Ni(111) with one atom added on the surface, added Ni atom (originally bonded to 3 Ni) carrying 2 Cl and 1 TMEDA (TMEDA = tetramethylethylenediamine), 1.30 nm² surface cell by r2SCAN+rVV10 (remark: a state may be metastable) => Bader charge of the Ni atom 0.60 e, total Bader charge of the ligands -1.08 e, outward displacement of the Ni atom 0.18 Å, length of the Ni atom's shortest bond to the surface 2.34 Å, number of the Ni atom's remaining bonds to the surface 3